Computed values

LAK on r²SCAN geometries run on amorphous InGaZnO4 of low density (5.24 g/cm³), O atom (bonded to 2 In, 1 Ga and 1 Zn; 3.59 Å from the defect) at interstitial H (charge -1; as a hydroxyl; nearest metals Ga at 2.6 Å, In at 2.7 Å, In at 2.7 Å, In at 2.9 Å and Zn at 3.0 Å) (remark: such values missed their lab check; a learned potential made the glass; metals trap two of the electrons, and in HSE06 such forms are almost never as stable as charge +1; includes a lasting rearrangement of the glass) finished: quadrupole coupling C_Q of ¹⁷O = -1.95 MHz